DFT results

the reaction HfH(cyclo[CCHCHCHCH])Cl* → Hf(cyclo[CCHCHCHCH])Cl* + H* on Hf/N-terminated HfN(100) was studied in harmonic transition-state theory on rev-vdW-DF2 (remark: this method missed its lab check on barriers), where its log₁₀ of the forward rate constant kf (s⁻¹) at 200 °C equals 1.8, its log₁₀ of the forward rate constant kf (s⁻¹) at 300 °C equals 3.8, its log₁₀ of the forward rate constant kf (s⁻¹) at 400 °C equals 5.2 and its log10 of the reverse rate coefficient in s⁻¹ per surface site at 300 °C, for unit coverages of the reacting species equals 9.6. Within rev-vdW-DF2, the band of the bend of CH bonded to two C (the 9th highest in wavenumber of 9 such; one mode per cell) at the reacting site after the step N-H* + SiPh(OMe)3 → N-SiPh(OMe)2* + MeOH on β-Si3N4(0001) with 6.0 NH2 and 6.0 NH per nm² (1.5 nm² cell) (remark: such values missed their lab check in r2SCAN+rVV10; the product may have lower forms) is found to have a wave number (harmonic) of 690 cm^-1. An O atom (bonded to 2 In and 1 Ga at 1.82 to 2.17 Å) in amorphous indium-gallium oxide (2:1 In:Ga) (undefected host, quenched structure no. 3) was studied in r2SCAN with semicore states (remark: such values missed their lab check; a learned potential made the glass), where its ¹⁷O NMR quadrupolar coupling parameter C_Q equals 4.52 MHz. Within r²SCAN, a Zn atom (bonded to 4 O; 3.16 Å from the defect) at an O vacancy (charge +2; the missing O was bonded to 1 Ga and 2 Zn; nearest metals Zn at 2.1 Å, Zn at 2.3 Å, Ga at 2.9 Å, Zn at 3.1 Å and Zn at 3.2 Å) in amorphous multicomponent oxide with In, Ga and Zn cations in a mole ratio of 1:1:4 (remark: such values missed their lab check; a learned potential made the glass; the sign means little, as η is near 1) is found to have a ⁶⁷Zn quadrupolar coupling constant C_Q of 14.1 MHz and an EFG tensor asymmetry of 0.95. Si on Hf's site near the interface of orthorhombic Hf0.5Zr0.5O2(100) on amorphous SiO2 (0.1 Å into the amorphous SiO2 from interface 1, at a site bonded to 6 O) was studied in HSE (remark: one site in one model), where its net spin magnetic moment in charge state -1 equals 1 μB, its nearest-neighbour distance of the Si atom (Si–O), q = -1 equals 1.588 angstrom, its partial charge of the silicon atom from intrinsic atomic orbitals, charge state -1 equals 1.78 e and its Hirshfeld spin population of the most spin-polarized atom, Zr, charge state -1 equals 0.47 μB. Cd incorporated on the Al sublattice (Cd_Al) in AlN (charge +1, spin 1, about C1 symmetry, nucleus: Al with 4 N at 1.87 to 1.89 Å, 1.89 Å from the atom with the most spin, the lower in isotropic coupling's size of 2 such) was studied in HSE, where its ²⁷Al quadrupolar coupling constant equals -3.64 MHz, its asymmetry parameter of the electric-field-gradient (EFG) tensor equals 0.83, its site spin magnetisation (Voronoi-cell integration) equals -0.004 electrons, its s-orbital spin population in the atom's PAW sphere equals -0.002 electrons, its p-orbital spin population in the atom's PAW sphere equals -0.004 electrons and its d-projected spin magnetization within the atom's PAW sphere equals 0.003 electrons. Within LAK on r2SCAN geometries, a Zn atom (bonded to 5 O at 1.95 to 2.26 Å) in amorphous multicomponent oxide with In, Ga and Zn cations in a mole ratio of 1:3:2 (undefected host, quenched structure no. 6) (remark: such values missed their lab check; a learned potential made the glass) is found to have a ⁶⁷Zn quadrupolar coupling constant C_Q of 20.9 MHz. The reaction NH2(g) + H* → NH3(g) (abstraction by a radical) at a surface N atom on H-covered GaN(000-1) (H on three top atoms in four, 1.05 nm² cell) was studied in RPBE//r2SCAN+rVV10 (remark: not checked against measurements), where its E_ads before reaction (negative = bound) equals -0.17 eV, its reaction energy from separated reactants to separated products equals -0.21 eV, its reaction energy excluding product desorption (separated reactants to adsorbed products) equals -0.34 eV and its product desorption energy equals 0.13 eV. The reaction GeH3Cl(g) → GeH3* + Cl* (dissociative adsorption; GeH3 goes to the Si rest atom and Cl to the Si adatom) at an adatom and the nearest rest atom (bare Si and bare Si) on clean Si(111)-2×2 adatom surface (1.54 nm² surface cell) was studied in HSE06-D3(BJ)//r2SCAN+rVV10 (remark: not checked against measurements), where its E_ads before reaction (negative = bound) equals -0.47 eV and its reaction energy relative to the separated reactants equals -2.74 eV. Within ωB97M-V//ωB97X-D3(BJ), the gas-phase dissociation PdMe2(PMe3)⁺ (rearranged) → PdMe2 + PMe3⁺ (remark: not checked against measurements) is found to have a 0 K dissociation energy of 3.65 eV. Within PBEsol ΔSCF on r2SCAN+rVV10 geometries, a C atom (in C12H33HfN4, which has no bond to the surface; bonded to 2 H, N and C; C-N 1.50 Å, C-C 1.51 Å; one of 3 alike) of reacted Hf(NEtMe)4 (turned into C12H33HfN4 (with H from the slab, with no bond to the surface)) on Ru(0001) with 1 ML of H in fcc sites (coverage 0.63 × 10¹⁴ cm⁻²) (remark: its lab check passed, but had no case like this; other products may be lower; the hole is probably overscreened in this small cell) is found to have a C 1s core-level binding energy relative to EF (calibrated against one experimental peak) of 286.56 eV. Within rev-vdW-DF2, an ordered monolayer of the carboxylic acid C13H26O2 (R-COOH → RCOO* + ½ H2, R = dodecyl) on bare (111)-oriented aluminum surface (surface density 4.15 molecules per nm², 2 in each cell) (remark: this kind of calculation missed its lab check) is found to have a SAM thickness (uncoated surface's top atom to molecules' top atom, H atoms excluded) of 13.8 angstrom. An O atom (bonded to 1 In, 1 Ga and 2 Zn; 2.75 Å from the defect) at an O vacancy holding one H (charge -1; as H on metal; the missing O was bonded to 1 In, 1 Ga and 2 Zn; nearest metals Zn at 1.5 Å, Ga at 1.7 Å, Zn at 2.0 Å, In at 2.6 Å and Ga at 3.5 Å) in amorphous In-Ga-Zn oxide (In:Ga:Zn = 1:3:6) was studied in LAK on r2SCAN geometries (remark: such values missed their lab check; a learned potential made the glass; metals trap two of the electrons, and in HSE06 such forms are almost never as stable as charge +1), where its ¹⁷O NMR quadrupolar coupling parameter C_Q equals -2.15 MHz. Within optB88-vdW//rev-vdW-DF2, the MoP(PF3) adsorbate on the mixed molybdenum/nitrogen termination of beta-Mo2N(001) (remark: the same calculation in rev-vdW-DF2 missed its lab check) is found to have a reaction energy to form it from solid molybdenum and gaseous HF, PH3 and H2 of -3.92 eV. the gas-phase conversion of GaFI2 to GaI3 via protonolysis by HI with release of HF was studied in PW6B95-D3(BJ)//ωB97X-D3(BJ) (remark: the same calculation in ωB97M-V missed its lab check on activation energies), where its H(TS) − H(separated reactants) at 298 K on the singlet (S = 0) surface equals -12.9 kJ/mol. a 5-atom Nb cluster on bare MgO(100) (lowest form found, unreacted with the surface) was studied in rev-vdW-DF2 (remark: the same calculation in r2SCAN+rVV10 missed its lab check), where its binding energy per atom relative to isolated adatoms (positive = bound) equals 3.17 eV, its detachment energy of one atom to an isolated adatom equals 3.64 eV, its energy per metal atom referenced to the bulk phase of the metal equals 2.52 eV and its ΔE of fission into supported clusters of size 3 and 2 equals 4.17 eV.